First-principles data

Task: estimate the RPBE//rev-vdW-DF2 result for the dissociation of adsorbed CH3CH2OH into CH3CHOH* and H* on Ru(0001) bearing 1.3 1,5-cyclooctadiene per nm² (1.59 nm² cell, cod: 1,5-cyclooctadiene) (remark: any barrier to entering the layer is left out).
Answer: E_TS − E(gas-phase reactant) 1.11 eV

Q: What does RPBE//rev-vdW-DF2 give for the reaction Co(Me-amd)2* → Co(CH3NC(CH2)NCH3)(Me-amd)* + H* on Si-terminated CoSi2(111) precovered with 8.1 Cl per nm² (1.49 nm² cell, Me-amd: N,N'-dimethylacetamidinate) (remark: the surface itself rearranges)?
A: The E_TS − E(gas-phase reactant) is 2.71 eV.

Task: estimate the optB88-vdW//rev-vdW-DF2 result for the reaction SiI3OCH(CH2N(CH3)2)(CH3)* → SiI2OCH(CH2N(CH3)2)(CH3)* + I* on Ni/Si-terminated NiSi(010) (axes b < a < c) (remark: the same calculation in rev-vdW-DF2 missed its lab check; it probably has a faster way to split).
Answer: E_TS − E(gas-phase reactant) -1.69 eV

Q: What does r2SCAN+rVV10//rev-vdW-DF2 give for the decomposition of SiHCl3* to SiHCl2* + Cl* over silicon-terminated TaSi2(10-12) with preadsorbed fluorine (15.7 atoms/nm²) (A = 1.53 nm²) (remark: the same calculation in rev-vdW-DF2 missed its lab check on clean surfaces' barriers; the layer has a lower arrangement that the search missed; the surface itself rearranges; counts from the reactant's rearranged layer; the top may be too high, as its layer is in a higher form than the reactant's; the search may have missed a lower arrangement of the layer; may include a further rebuilding of the surface; further bonds break past the saddle)?
A: The E_TS − E(gas-phase reactant) is 2.73 eV.

Q: What does RPBE//rev-vdW-DF2 give for SiH(CH3)3* → Si(CH3)3* + H* on Mo(110) precovered with 8.0 Cl/nm² (A = 1.12 nm²) (remark: the layer rearranges into a higher form than its reference, and a lower one may exist)?
A: The E_TS − E(gas-phase reactant) is 1.91 eV.

Q: What does r2SCAN+rVV10//rev-vdW-DF2 give for the reaction Ti(N(CH3)2)2Cl2* → Ti(N(CH3)2)2Cl* + Cl* on Al-terminated Al3Ti(110) precovered with 2.9 N(CH3)2 per nm² (A = 1.4 nm²) (remark: the same calculation in rev-vdW-DF2 missed its lab check on clean surfaces' barriers; the barrier may be too high, as the path starts above the reactants' lowest state; may include the slab's own magnetism; the program warned about an electronic state; the layer rearranges into a higher form than its reference, and a lower one may exist)?
A: The E_TS − E(gas-phase reactant) is -0.27 eV and the coverage-induced shift of the transition-state energy from its clean-surface value, both relative to the gas phase is 1.54 eV.

Task: estimate the rev-vdW-DF2 result for the reaction Ni(acac)2* → Ni(acac)* + acac* on Al/Ni-terminated NiAl(110) precovered with 21.9 Ni per nm² (1.64 nm² cell, acac: acetylacetonate) (remark: this method missed its lab check on clean surfaces' barriers; only an estimate, as no saddle converged).
Answer: E_TS − E(gas-phase reactant) -2.24 eV

Q: What does optB88-vdW//rev-vdW-DF2 give for the decomposition of Si2Cl6* to SiCl2SiCl3* + Cl* over silicon-terminated Mo3Si(110) with preadsorbed fluorine (14.8 atoms/nm²) (A = 1.35 nm²) (remark: the same calculation in rev-vdW-DF2 missed its lab check on clean surfaces' barriers; the layer has a lower arrangement that the search missed; the surface itself rearranges; counts from the reactant's rearranged layer; the top may be too high, as its layer is in a higher form than the reactant's; may include a further rebuilding of the surface; a lower path may have been missed)?
A: The E_TS − E(gas-phase reactant) is 1.87 eV.

Q: What does RPBE//rev-vdW-DF2 give for the reaction SiH3N(CH3)2* → SiH2N(CH3)2* + H* on Ni-terminated δ-Ni2Si(100) (b < a < c) with 22.9 Ni per nm² preadsorbed (A = 1.05 nm²)?
A: The E_TS − E(gas-phase reactant) is -1.32 eV and the coverage-induced shift of the transition-state energy from its clean-surface value, both relative to the gas phase is -0.25 eV.

Task: estimate the r2SCAN+rVV10//rev-vdW-DF2 result for the reaction Rh(acac)(cod)* → Rh(CH3C(O)CHC(CH2)O)(cod)* + H* on Rh(211) precovered with 5.6 Al per nm² (1.78 nm² cell, acac: acetylacetonate, cod: 1,5-cyclooctadiene) (remark: the same calculation in rev-vdW-DF2 missed its lab check on clean surfaces' barriers; the slab's lower magnetic state isn't used).
Answer: E_TS − E(gas-phase reactant) -3.19 eV

Q: What does optB88-vdW//rev-vdW-DF2 give for the reaction Ir(acac)(CO)2* → Ir(acac)(CO)* + CO* on Ir(211) precovered with 7.7 CO per nm² (1.82 nm² cell, acac: acetylacetonate) (remark: the same calculation in rev-vdW-DF2 missed its lab check on clean surfaces' barriers)?
A: The E_TS − E(gas-phase reactant) is -1.91 eV and the coverage-induced shift of the transition-state energy from its clean-surface value, both relative to the gas phase is 2.33 eV.